Computed values

According to DFT (PBEsol), Ba2Sr3Ca4 (C2/m) has a volume of 48.2 Å³/atom.

According to DFT (PBEsol), a Tl dopant on an Al site (Tl_Al) in rhombohedral V₇Al (R3̄m) (1 out of 4) has a density of states within about 0.4 eV of the Fermi level of 1.261 states/eV per atom.

According to r2SCAN meta-GGA, the (101̄0) surface of trigonal Ru₂Ir (P3̄m1) (thickness t = 7.0 Å) has a density of states within about 0.2 eV of the Fermi level of 1.208 states/eV per atom.

According to DFT (PBEsol), the (110) surface of monoclinic CaNi₂In₂ (C2/m) (thickness t = 11.1 Å) has a calculated band gap of 0.00 eV.

According to HSE06 hybrid DFT, the (001) surface of BaAuGa2 (Cmcm) (14.4 Å film) has a work function of 3.12 eV.

According to WC, a (110) film of NbPt₂ (thickness ≈ 10 Å, Ta substituted for the outermost Nb) has a density of states within about 0.2 eV of the Fermi level of 0.599 states/eV per atom.

According to MACE-MPA-0 (machine-learned potential), the (010) surface of monoclinic BaPtAuBiSb (P2₁/m) (thickness t = 9.6 Å) has a surface energy of 0.51 J/m2.

According to DFT (PBEsol), orthorhombic VMo₂ (Cmcm) has a volume of 14.5 Å³/atom.

According to r2SCAN meta-GGA, tetragonal Rb₂VF₄ (I4/mmm) has a lattice constant a of 4.158 Å and a lattice constant c of 13.83 Å.

At the HISS level, hexagonal HfNb₂N₃ (P6̄m2) shows a density of states within about 0.4 eV of the Fermi level of 0.220 states/eV per atom.

According to HSE06+D3(BJ), Nb substituting for Ta in TaPtSe3Te (Cm) (16.7% Nb) (remark: doubtful: the cell isn't fully relaxed) has a density of states within about 0.4 eV of the Fermi level of 0.340 states/eV per atom.

According to r2SCAN meta-GGA, the (112̄0) surface of hexagonal lanthanum scandate (P6̄m2) (thickness t = 17.8 Å) has an electron affinity of 3.97 eV.

According to r2SCAN meta-GGA, the (110) surface of orthorhombic Au₂Cu₃ (Immm) (thickness t = 8.6 Å) has a work function of 4.95 eV.

According to HSE06 hybrid DFT, the (110) surface of cubic Rb₂NaRhF₆ (Fm3̄m) (thickness t = 9.0 Å) has a calculated band gap of 3.95 eV.

At the HISS level, the (11-20) surface of ZnSe (R3m) (4.0 Å film) shows an electron affinity of 2.91 eV. When ZnSe (F-43m) is measured, the electron affinity is 4.1 eV.

At the r²SCAN+rVV10 level, cubic Mn₆GeSn (Pm3̄) shows a calculated band gap of 0.00 eV.